Calculated properties

Crystal & Space group & Theory & Remark & Energy relative to the P-3m1 order with 10% unlike pairs [meV/atom] \\
\hline
LuHBrI & P3m1 & vdW-DF & doubtful: it includes the strain energy of another functional's geometry & -0.035 \\